Computed values

| formula | case | method | net Hirshfeld charge on the Mg atom [e] | sum of Hirshfeld atomic charges over the OH ligand [e] | Hirshfeld group charge of the N,N'-dimethylacetamidinate [e] | Hirshfeld spin population on the Mg atom | Hirshfeld spin on the coordinated OH group | Hirshfeld spin population on the N,N'-dimethylacetamidinato ligand |
|---|---|---|---|---|---|---|---|---|
| gaseous Mg(OH)(Me-amd)⁺ | doublet, cation of: (N,N'-dimethylacetamidinato)(hydroxo)magnesium | ωB97X-D3(BJ) | 0.75 | -0.36 | 0.61 | 0.02 | 0.00 | 0.98 |